Computed values

crystal & space group & theory & total magnetic moment per atom [μB per atom] \\
\hline
PuTl2Cs3O6 & C2/m & r2SCAN+U & 0.0 \\
Fe5GeB2 & I4/mcm & r2SCAN & 1.5 \\
Np3InK4S8 & R-3m & r2SCAN+rVV10 & 0.7 \\
Ni3Mo2O11Te & C2/m & r2SCAN+U & 0.0 \\
Pd3GdAs2 & C2/m & r2SCAN & 0.0 \\
Pd8V & I4/mmm & r2SCAN & 0.0 \\
Mn(N2H4)(SO4) & Pccn & r2SCAN & 0.0 \\
Sn4Pt2Mn & R-3m & r2SCAN & 0.0 \\
Al3CoTa2 & R-3m & r2SCAN & 0.0 \\
Ga2Ni3Fe3 & Pmmm & r2SCAN & 0.0 \\
ZnAuHf2 & P4/mmm & r2SCAN & 0.3 \\
Co2RbO4 & Pmmn & r2SCAN+U & 0.0 \\
CoCeRbO4 & P21/m & r2SCAN+U & 0.0 \\
Y6OsO12 & R-3 & r2SCAN & 0.0 \\
TiMn3P2 & C2/m & r2SCAN & 0.5 \\
Co3K4F12 & C2/m & r2SCAN+U & 0.3 \\
TaMnCa2O6 & P21/m & r2SCAN+U & 0.0 \\
Cu3ZnCr8Se16 & R3m & r2SCAN & 0.8 \\
Pt2Pd5Ni4 & C2/m & r2SCAN & 0.5 \\
PtCu2CsCl8 & R-3 & r2SCAN+U+rVV10 & 0.1 \\
MoPaNa2O6 & C2/m & r2SCAN & 0.0 \\
NpAg2K2Te4 & C2/m & r2SCAN+rVV10 & 0.0 \\
NbFeO3F & P21/m & r2SCAN+U & 0.0 \\
B20 CoGe & - & r2SCAN & 0.0 \\